- Mg at the coherent Cu(111)/bilayer h-BN interface, one solute atom per 0.66 nm², matched at 1:1 surface cells, rotated by 0°, BN strained by 0.7% and 0.7%: r²SCAN+rVV10 (remark: not checked against measurements; an idealized interface, with no sites tried inside the BN; includes a transfer of charge that parted faces wouldn't have) ΔE<sub>seg</sub> (free surface) for a solute moving from a bulk Cu substitutional site onto the BN fracture surface, negative if bound 1.58 eV
- Cr at the Σ5 symmetric tilt grain boundary on the (210) plane with [001] tilt axis in fcc Cu, one solute atom per 0.86 nm²: r²SCAN (remark: not checked against measurements) E<sub>seg</sub>^FS (substitutional site in bulk Cu → most stable site on either fracture surface, negative = bound) -0.23 eV